| formula | symmetry | system | method | result | experiment |
|---|---|---|---|---|---|
| Ag2Br3Cl | Pm | - | PBEsol+D3(BJ) | density of states within about 0.2 eV of the Fermi energy 0.697 states/eV per atom | - |
| LiTiRhSi | F-43m | - | GW (G₀W₀@PBEsol) | calculated minimum direct energy gap 2.116 eV | - |
| Ba4SrAu2S7O | Cm | - | r2SCAN | calculated energy band gap 0.5 eV | - |
| RhPt4Al5 | P4/mmm | fixed RhNi4Al5 cell | HSE06 | density of states within about 0.2 eV of the Fermi energy 0.309 states/eV per atom | - |
| Rb2SrMgBi2 | P-4m2 | - | MACE-MPA-0 (machine-learned potential) | volume 42 Å^3/atom | - |
| ZrPd2Sn | Fm-3m | - | HSE06 | lowest optical phonon frequency at Γ (imaginary shown as negative) 89.05 cm^-1 | - |
| TiHfGa6 | P4/mmm | - | r2SCAN | volume 16 Å^3/atom | - |
| wurtzite AlP | P63mc | at 1 GPa | rSCAN | calculated energy band gap 2.3 eV | AlP (phase not stated) at ambient pressure: band gap 2.5 eV (at 0 or 4 K) |
| SrYGa4 | F-43m | - | HSE06 | volume 21 Å^3/atom | - |
| BaLaNi2P2 | P-3m1 | - | PBEsol+DMFT | calculated energy band gap 0.0 eV | - |
| Cs2ZnSi | Cmcm | - | HSE06 | ΔH_f 0.0 eV/atom | - |
| Cs2HgPo2 | C2/m | - | B1WC | calculated energy band gap 1.6 eV | - |
| CoSF | P3m1 | on the lattice of IrSF | optB86b-vdW | calculated energy band gap 0.4 eV | - |
| AlGa3P2Sb2 | C2 | -1% (100) biaxial strain | PBEsol | volume 24 Å^3/atom | - |
| MoN | P63/mmc | - | r2SCAN | ρ_ph(300 K) in the ab plane 13.78 micro-ohm cm; c-axis resistivity due to electron-phonon scattering at room temperature 57.62 micro-ohm cm; electron-phonon coupling constant λ 0.742; electron mean free path (EMFP) at room temperature 4.551 nm | - |
| Na4Au2PSb | Amm2 | - | PBEsol | lowest optical phonon frequency at Γ (imaginary shown as negative) 41.80 cm^-1 | - |